DFT results

r2SCAN molecular dynamics predicts that the recoil ejection of Al from the surface of bare AlN(10-10) (kick 50° from the outward normal at a random open azimuth to the Al atom, which has 3 Al-N bonds to the surface and lies 0.21 Å below the highest atom, 0.93 nm² cell at 0 K, one trajectory after a recoil of 22.91 eV) has a vertical rise Δz of Al at 6.52 fs of 0.53 Å, a vertical rise Δz of Al at 12.84 fs of 1.01 Å, a vertical rise Δz of Al at 19.57 fs of 1.50 Å, a vertical rise Δz of Al at 27.65 fs of 2.03 Å, a vertical rise Δz of Al at 36.16 fs of 2.52 Å and a vertical rise Δz of Al at 46.05 fs of 3.01 Å.